Calculated properties

Task: estimate the rVV10 result for rhombohedral NiTeBr (R3m).
Answer: atomic volume 23.6 A^3/atom

Task: estimate the vdW-DF2 result for VSb3S8 (R-3m).
Answer: magnetic moment per atom 0.05 μB per atom